At the r2SCAN+rVV10 level, AgPaSe3 (Cmcm) shows a reaction energy for loss of selenium as a solid of 0.53 eV atom⁻¹ and a weight loss as selenium in the first decomposition step of 6.9 %. At the r2SCAN+rVV10 level, hexagonal AgNbSe2 (#186) (remark: the crystal is unstable) shows a reaction energy for loss of selenium as a solid of 0.11 eV atom⁻¹. At the r2SCAN+rVV10 level, monoclinic KCaYSe3 (#11) (remark: the crystal is unstable) shows a reaction energy for loss of selenium as a solid of 4.02 eV atom⁻¹. At the r2SCAN+rVV10 level, rhombohedral TlLuSe2 (#166) shows a reaction energy for loss of selenium as a solid of 1.85 eV atom⁻¹ and a weight loss as selenium in the first decomposition step of 7.3 %. According to r2SCAN+rVV10, KScSe2 (R-3m) has a reaction energy for loss of selenium as a solid of 3.75 eV atom⁻¹ and a weight loss as selenium in the first decomposition step of 48.9 %. At the r2SCAN+D4 level, monoclinic AgScTh2Se6 (#14) (remark: the crystal is unstable) shows a reaction energy for loss of selenium as a solid of 0.10 eV atom⁻¹. At the r²SCAN level, LiBa4AsSe3 (P3m1) (remark: the crystal is unstable) shows a reaction energy for loss of selenium as a solid of 4.72 eV atom⁻¹. According to r2SCAN+rVV10, rhombohedral ordered K0.5Na0.5YSe2 (#166) has a reaction energy for loss of selenium as a solid of 3.85 eV atom⁻¹ and a weight loss as selenium in the first decomposition step of 9.5 %. According to r2SCAN+rVV10, monoclinic Cs2BiSbSe4 (#4) (remark: the crystal is unstable) has a reaction energy for loss of selenium as a solid of 0.52 eV atom⁻¹.